DFT results

| Formula | Case | Method | Remark | Result |
|---|---|---|---|---|
| bare m-HfO2(001) surface | ordered monolayer of the alcohol C4H10O (R-OH → RO* + H*, R = butyl, H* on a surface anion), 3.79 × 10¹⁴ molecules/cm², 1 per cell | rev-vdW-DF2 | not checked against measurements | reaction energy per molecule (from the uncoated surface and the gas, negative if favourable) -2.37 eV; reaction energy per area (from the uncoated surface and the gas, negative if favourable) -9.0 eV/nm² |
| alpha-phase Al2O3 with a clean exposed (0001) plane | ordered monolayer of the phosphonic acid C11H23O3P (R-PO(OH)2 → RPO3H* + H*, R = undec-10-enyl, H* on a surface anion), 5.11 × 10¹⁴ molecules/cm², 1 per cell | r²SCAN+rVV10 on rev-vdW-DF2 geometries | not checked against measurements; protons moved, so the layer isn't quite the equation's product; includes a rearrangement of the surface | reaction energy per molecule (from the uncoated surface and the gas, negative if favourable) -4.54 eV |
| clean Cu(111) | ordered monolayer of the sulfonic acid C18H38O3S (R-SO3H → RSO3* + ½ H2, R = octadecyl), 5.21 × 10¹⁴ molecules/cm², 2 per cell | optB88-vdW on rev-vdW-DF2 geometries | not checked against measurements | reaction energy per molecule (from the uncoated surface and the gas, negative if favourable) -3.15 eV |
| bare rutile TiO2(110) | ordered monolayer of the phosphonic acid C8H19O3P (R-PO(OH)2 → RPO3H* + H*, R = octyl, H* on a surface anion), 5.23 × 10¹⁴ molecules/cm², 2 per cell | rev-vdW-DF2 | not checked against measurements; sensitive to the slab's thickness; not every molecule is bonded to the surface; protons moved, so the layer isn't quite the equation's product | reaction energy per molecule (from the uncoated surface and the gas, negative if favourable) -2.44 eV; reaction energy per area (from the uncoated surface and the gas, negative if favourable) -12.7 eV/nm² |
| adsorbate-free Cu2O(111) | ordered monolayer of the sulfonic acid C8H18O3S (R-SO3H → RSO3* + H*, R = octyl, H* on a surface anion), 4.84 × 10¹⁴ molecules/cm², 3 per cell | optB88-vdW on rev-vdW-DF2 geometries | not checked against measurements; a non-stoichiometric surface may be more stable; not every molecule is bonded to the surface; protons moved, so the layer isn't quite the equation's product; includes a rearrangement of the surface | reaction energy per molecule (from the uncoated surface and the gas, negative if favourable) -2.58 eV |
| clean Ru(0001) | ordered monolayer of the amine C6H7N (R-NH2 → RNH2*, R = phenyl), 3.97 × 10¹⁴ molecules/cm², 2 per cell | r²SCAN+rVV10 on rev-vdW-DF2 geometries | not checked against measurements | reaction energy per molecule (from the uncoated surface and the gas, negative if favourable) -1.38 eV; work function of the uncoated surface 5.17 eV |
| clean Au(111) | ordered monolayer of the thiol C4H10S (R-SH → RS* + ½ H2, R = butyl), 4.58 × 10¹⁴ molecules/cm², 1 per cell | rev-vdW-DF2 | not checked against measurements; without the metal adatoms that real thiolates bind; without the herringbone reconstruction | reaction energy per molecule (from the uncoated surface and the gas, negative if favourable) -0.84 eV; reaction energy per area (from the uncoated surface and the gas, negative if favourable) -3.8 eV/nm² |
| bare Co(0001) | ordered monolayer of the phosphonic acid C11H23O3P (R-PO(OH)2 → RPO3H* + ½ H2, R = undec-10-enyl), 3.81 molecules per nm², 1 per cell | BEEF-vdW on rev-vdW-DF2 geometries | not checked against measurements | reaction energy per molecule (from the uncoated surface and the gas, negative if favourable) -1.62 eV; work function of the uncoated surface 5.14 eV |
| clean Mo(110) | ordered monolayer of the alcohol C12H26O (R-OH → RO* + ½ H2, R = dodecyl), 4.77 × 10¹⁴ molecules/cm², 1 per cell | r²SCAN+rVV10 on rev-vdW-DF2 geometries | not checked against measurements | reaction energy per molecule (from the uncoated surface and the gas, negative if favourable) -2.67 eV; work function of the uncoated surface 4.76 eV |
| adsorbate-free TiN(100) | ordered monolayer of the phosphonic acid C10H6F17O3P (R-PO(OH)2 → RPO3* + H2, R = 1H,1H,2H,2H-perfluorodecyl), 3.2 × 10¹⁴ molecules/cm², 2 per cell | rev-vdW-DF2 | not checked against measurements | reaction energy per molecule (from the uncoated surface and the gas, negative if favourable) -3.74 eV; reaction energy per area (from the uncoated surface and the gas, negative if favourable) -12.0 eV/nm²; work function of the uncoated surface 3.18 eV |
| clean W(110) | ordered monolayer of the alcohol C4H10O (R-OH → RO* + ½ H2, R = butyl), 4.72 × 10¹⁴ molecules/cm², 1 per cell | rev-vdW-DF2 | not checked against measurements | reaction energy per molecule (from the uncoated surface and the gas, negative if favourable) -1.71 eV; reaction energy per area (from the uncoated surface and the gas, negative if favourable) -8.1 eV/nm²; work function of the uncoated surface 5.10 eV |
| bare Ag(111) | ordered monolayer of the thiol C6H5F9S (R-SH → RS* + ½ H2, R = 1H,1H,2H,2H-perfluorohexyl), 3.47 molecules per nm², 1 per cell | rev-vdW-DF2 | not checked against measurements; without the metal adatoms that real thiolates bind | reaction energy per molecule (from the uncoated surface and the gas, negative if favourable) -1.12 eV; reaction energy per area (from the uncoated surface and the gas, negative if favourable) -3.9 eV/nm² |